DFT results

N_i in an m-HfO₂(010) stack between TiN(001) electrodes with 3.7 O/nm² in excess, at interface 1, 1.7 Å away from the last atomic plane of the electrode, 9.4×10¹³ cm⁻²; HSE06 (remark: one site in one model); Bader electrons gained by the electrode from the defect -1.26; q_B(N), the net Bader charge -1.40 e
interstitial H in a stack of amorphous Al2O3 between W(110) electrodes, 1.1 Å from the electrode's outer plane at interface 1, 8.8×10¹³ per cm²; PBEsol (remark: one site in one model); Bader electrons gained by the electrode from the defect -0.32; q_B(H), the net Bader charge -0.43 e
O_i in the W(110)/a-HfO₂/W(110) stack with 6.2 excess O per nm², at interface 2, 1.4 Å away from the last atomic plane of the electrode, 8.8×10¹³ cm⁻²; PBEsol (remark: one site in one model); Bader electrons gained by the electrode from the defect -0.94; q_B(O), the net Bader charge -1.22 e
an O vacancy in a stack of amorphous Al2O3 between Mo(110) electrodes with 6.2 more O per nm², 3.9 Å from the electrode's outer plane at interface 2, in the amorphous Al2O3, at a site bonded to 3 Al, 8.9×10¹³ per cm²; HSE06 (remark: one site in one model); Bader electrons gained by the electrode from the defect 1.04; smallest Al-Al separation across the vacancy 3.03 angstrom
H_i in an m-ZrO₂(010) stack with TiN(001) electrodes on both sides, at interface 1, 1.9 Å away from the last atomic plane of the electrode, 9.2×10¹³ cm⁻²; PBEsol (remark: one site in one model; the defect moves or rebonds away from this site); Bader electrons gained by the electrode from the defect -0.30; q_B(H), the net Bader charge -0.62 e
Si on Hf's site in a stack of orthorhombic Hf0.5Zr0.5O2 between W(001) electrodes, 1.0 Å from the electrode's outer plane at interface 1, at a site bonded to 6 O, 7.5×10¹³ per cm²; r2SCAN (remark: one site in one model; the defect moves or rebonds away from this site); Bader electrons gained by the electrode from the defect -2.00; Si–W bond length, the shortest bond of the Si atom 2.48 angstrom; q_B(Si), the net Bader charge -0.73 e
interstitial O in a stack of amorphous HfO2 between Ti3AlC(001) electrodes, 1.2 Å from the electrode's outer plane at interface 1, 7.2×10¹³ per cm²; PBEsol (remark: one site in one model); Bader electrons gained by the electrode from the defect -1.06; q_B(O), the net Bader charge -1.46 e
titanium incorporated in place of zirconium in an orthorhombic Hf₀.₅Zr₀.₅O₂ thin-film stack contacted on both sides by TiN(111), 2.8 Å from the electrode's outermost atomic layer at interface 1, bonded to 6 O, 6.3×10¹³ cm⁻²; PBEsol (remark: one site in one model; includes another atom's leaving its site); Bader electrons gained by the electrode from the defect -0.15; q_B(Ti), the net Bader charge 1.77 e
Al on Hf's site in a stack of monoclinic HfO2(001) between TaN(001) electrodes, 3.2 Å from the electrode's outer plane at interface 1, in the monoclinic HfO2, at a site bonded to 1 N + 6 O, 7.5×10¹³ per cm²; HSE06 (remark: one site in one model; the defect moves or rebonds away from this site; includes another atom's leaving its site); Bader electrons gained by the electrode from the defect -0.57; q_B(Al), the net Bader charge 1.71 e
oxygen vacancy defect in an amorphous HfO₂ capacitor with top and bottom Pt(111) electrodes, site coordinated to 2 Hf and 1 Pt, 2.1 Å from the electrode's surface plane at interface 1, 9.9×10¹³ cm⁻²; PBEsol (remark: one site in one model); Bader electrons gained by the electrode from the defect 0.86
N on O's site in a stack of amorphous Ta2O5 between TiN(001) electrodes with 5.2 more O per nm², 2.0 Å from the electrode's outer plane at interface 1, at a site bonded to 1 Ta + 1 Ti, 8.6×10¹³ per cm²; r2SCAN (remark: one site in one model); Bader electrons gained by the electrode from the defect -0.20; N–Ti bond length, the shortest bond of the N atom 1.77 angstrom; q_B(N), the net Bader charge -1.30 e
F_O in an amorphous-Al₂O₃ stack with TaN(001) electrodes on both sides, site coordinated to 2 Al and 1 Ta, 2.0 Å from the electrode's surface plane at interface 1, 8.0×10¹³ cm⁻²; LAK (remark: one site in one model); Bader electrons gained by the electrode from the defect 0.57; q_B(F), the net Bader charge -0.92 e
Hf-site Y in O-enriched Mo(110)/m-HfO₂(010)/Mo(110) (+5.6 O/nm²), interface #1, 3.0 Å from the electrode's outermost atomic layer, in the monoclinic phase of HfO₂, CN = 7 (O), 9.4×10¹³/cm²; LAK (remark: one site in one model; includes another atom's leaving its site); Bader electrons gained by the electrode from the defect -0.49; q_B(Y), the net Bader charge 2.20 e
vacant O site in a stack of non-crystalline SiO₂ between TiN(001) contacts with 1.7×10¹⁴ more O atoms per cm², in a-SiO₂, 3.9 Å from the outermost atomic plane of the electrode at interface 1, coordinated by 2 Si, 8.6×10¹³ cm⁻²; r2SCAN (remark: one site in one model); Bader electrons gained by the electrode from the defect 0.02; smallest Si-Si separation across the vacancy 2.46 angstrom
an O vacancy in a stack of amorphous SiO2 between TaN(001) electrodes with 4.0 more O per nm², 2.2 Å from the electrode's outer plane at interface 1, at a site bonded to 1 Si + 1 Ta, 8.0×10¹³ per cm²; LAK (remark: one site in one model); Bader electrons gained by the electrode from the defect 0.26
fluorine interstitial in an amorphous HfO₂ capacitor stack with Ru(0001) electrodes, at interface 1, 2.1 Å away from the last atomic plane of the electrode, 10.5×10¹³ cm⁻²; PBEsol (remark: one site in one model); Bader electrons gained by the electrode from the defect -0.55; q_B(F), the net Bader charge -0.74 e